We ran LAK on r2SCAN geometries on an In atom (with a share of the trapped electrons; neighbours O at 2.10, 2.29 and 2.31 Å; nearest metal In at 3.26 Å; 1.68 Å from the defect) at an O vacancy with one H 3.2 Å away (charge -1; as H on metal; the missing O was bonded to 1 In, 1 Ga and 1 Zn; the metals nearest to the vacant site are In at 1.7 Å, In at 2.0 Å, In at 2.3 Å, Zn at 2.3 Å and Zn at 3.7 Å) in amorphous In-Ga-Zn-O (In:Ga:Zn = 5:1:6) (remark: such values missed their lab check, which had only other elements; a learned potential made the glass; the structure isn't a minimum in HSE06; metals trap two of the electrons, and in HSE06 such forms are almost never as stable as charge +1) and found that its ¹¹⁵In C_Q is -272 MHz and its quadrupole asymmetry parameter η is 0.73.
We ran r2SCAN+rVV10 on a gain peak (mostly the N-H stretch of hydrogen-bonded NH2 bonded to Si; the higher in wavenumber of 2 such) in the infrared difference spectrum (after less before, reacting groups only, field normal to the surface, 20 cm-1 line width) of the step N-HfCl(NH2)2* + NH3 → N-Hf(NH2)3* + HCl (earlier: HfCl4 binds at N-H and loses Cl as HCl, then NH3 replaces the grafted group's Cl with NH2, releasing HCl (twice)) on β-Si3N4(0001) with 6.0 NH2 and 6.0 NH per nm² (1.5 nm² cell) (remark: such values missed their lab check in r2SCAN+rVV10; the product may have lower forms) and found that its harmonic frequency is 3338 1/cm.
When Si_Ge in a puckered GeSe single layer without substrate is calculated with rev-vdW-DF2 (remark: not checked against measurements), the formation energy when neutral (from diamond-structure Si and diamond-structure Ge) is 0.54 eV.
We ran PBEsol ΔSCF on r2SCAN+rVV10 geometries on a C atom (bonded to 3 H and C; C-C 1.49 Å) of intact adsorbed acetylacetone (enol) on bare Pt(111) (coverage 0.94 per nm²) (remark: not checked against measurements) and found that its core-level C 1s binding-energy shift (relative to C bonded to 3 H and C in gaseous Hacac, 1.49 Å from its heavy neighbour, after adding the adsorbate-free surface's work function) is -0.93 eV.
When an O atom (neighbours Zn at 1.95 Å (which has 4 O), Zn at 1.95 Å (4 O), Zn at 1.99 Å (3 O), Zn at 2.06 Å (4 O); 2.98 Å from the defect) at an O vacancy (charge 0; the missing O was bonded to 1 Ga and 2 Zn; nearest metals Zn at 1.3 Å, Ga at 1.6 Å, Zn at 1.7 Å, Zn at 3.4 Å and Ga at 3.5 Å) in amorphous ternary oxide containing gallium and zinc in a mole ratio of 1 to 2 is calculated with r²SCAN (remark: such values missed their lab check; a learned potential made the glass), the ¹⁷O C_Q is 3.60 MHz and the quadrupole asymmetry parameter η is 0.69.
We ran r2SCAN ΔSCF on r2SCAN+rVV10 geometries on an F atom (bonded to C; one of 6 alike) of intact adsorbed hexafluoroacetylacetone (enol) on amorphous HfO2 with a surface fluorine density of 6.7 nm⁻² (coverage 0.84 × 10¹⁴ cm⁻²) (remark: not checked against measurements; one small patch, and a learned potential made the glass; the surface is metastable, as it has a lower form; a bond of the surface opens) and found that its core-level F 1s binding-energy shift relative to F bonded to C in gaseous Hhfac, a mean over 6 such atoms is -0.91 eV, its initial-state part of the F 1s shift (relative to F bonded to C in gaseous Hhfac, a mean over 6 such atoms) is 0.05 eV and its final-state (screening) part of the F 1s shift (relative to F bonded to C in gaseous Hhfac, a mean over 6 such atoms) is -0.96 eV.
When a dangling bond of C3≡Si• type near the Al2O3/4H-SiC(0001) interface (0.8 Å into the 4H-SiC from interface 1, the Si face, (0001), of 4H-SiC against Al2O3, total charge 0, reaction: Si• + NH3 → Si-NH2 + H) is calculated with HISS (remark: one path at one site in one model; an end point may not be fully relaxed; not checked against measurements), the final-state energy relative to the isolated neutral dangling bond and gas-phase NH3 is -0.19 eV.
We ran r2SCAN with HSE06 band edges on interstitial Ni in MgZn3Se4 in P-43m (an ordered alloy) (remark: a lower state may be missing; such peaks were too low in GaN) and found that its E_em (radiative h⁺ capture, initial charge 0) is 1.19 eV.
When the reaction SiH3CH3* → CH3* + SiH3* on Ru/Si-terminated CsCl-type RuSi(110) precovered with 2.1 tmm per nm² (0.97 nm² cell, tmm: trimethylenemethane) is calculated with rev-vdW-DF2 (remark: not checked against measurements; it may split as it lands), the ΔE_rxn (species adsorbed separately) is 0.37 eV.
We ran one-shot HSE06 on r2SCAN+rVV10 orbitals and geometries on an unsupported ultrathin film of rutile-phase GeO2 (P42/mnm) consisting of 6 cation planes parallel to (101) (2×1 in-plane cell, uptake of 5 HF per face per 46 Å²) (remark: not checked against measurements; some molecules are loosely bound and turn easily; sensitive to the arrangement of H; the k-mesh can miss a band edge) and found that its ionisation energy on the higher-vacuum-level side is 9.11 eV, its ionisation potential referenced to the lower of the two faces' vacuum levels is 8.60 eV, its E_EA on the high-vacuum-level side of the film is 5.00 eV, its electron affinity E_ea of the termination with the lower vacuum energy is 4.48 eV and its calculated E_g (counting any surface states) is 4.12 eV.
When the gas-phase TS for protolytic formation of WO(CH3O)4 from WO(CH3O)3Cl and CH3OH with release of HCl (on the S = 0 spin surface) is calculated with ωB97X-D3(BJ), the length of the developing hydrogen–chlorine bond is 1.40 Å and the Mayer bond order of the developing hydrogen–chlorine bond is 0.73.
When interstitial H near the pseudomorphic Al0.25Ga0.75As/GaAs(001) interface (5.7 Å into the GaAs from interface 1, bonded to 1 As + 1 Ga at charge +1, bonded to 1 Ga at charge -1, Fermi level at the VBM of GaAs, against H2 molecules) is calculated with HSE (remark: one site in one model; not checked against measurements), the defect formation energy in charge state +1 is 0.82 eV and the defect formation energy in charge state 0 is 2.05 eV.